First-principles data

Crystal; Symmetry; Theory; Computed E_gap [eV]
monoclinic AgYSr2Se4; P2/m, monoclinic; DFT-LDA; 0.7